DFT results

manganese dichloride (space group P1̄, no. 2)
functional: DFT-PBE
formation enthalpy: -1.1 eV per atom
lab value: MnCl2 (R-3m): formation enthalpy = -483.8 kJ/mol (298 K)

ZrRh2 (space group Fd-3m)
functional: DFT-r2SCAN
formation enthalpy: -0.6 eV per atom

Pt₂SbTe₂ (space group P6₃/mmc, no. 194)
functional: DFT-r2SCAN
formation enthalpy: -0.4 eV per atom

KLaTiO₄ (space group P2₁/m, no. 11)
functional: DFT-r2SCAN
formation enthalpy: -3.1 eV per atom

bismuth trioxide (space group Pmn2₁, no. 31)
functional: r²SCAN+rVV10
formation enthalpy: -1.3 eV per atom
lab value: Bi2O3 (P21/c): formation enthalpy = -573.9 kJ/mol

La₂ZnZrO₆ (space group P2₁/c, no. 14)
functional: DFT-r2SCAN
formation enthalpy: -3.3 eV per atom

manganese(II) selenide (space group P3̄m1, no. 164)
functional: r²SCAN+rVV10
formation enthalpy: -0.9 eV per atom
lab value: MnSe (α, Fm-3m): formation enthalpy = -0.8887 eV/atom (298.15 K)

Mn₂WF₇ (space group P1̄, no. 2)
functional: r²SCAN+U
formation enthalpy: -2.7 eV per atom

BiGaO₃ (space group R3c, no. 161)
functional: DFT-r2SCAN
formation enthalpy: -1.6 eV per atom

KBOS (space group Cmc21)
functional: r²SCAN+rVV10
formation enthalpy: -1.8 eV per atom

Li₂SrAs (space group P4/nmm, no. 129)
functional: r²SCAN+rVV10
formation enthalpy: -0.8 eV per atom

Ba₂BiO₃I (space group P4/nmm, no. 129)
functional: r²SCAN+rVV10
formation enthalpy: -2.2 eV per atom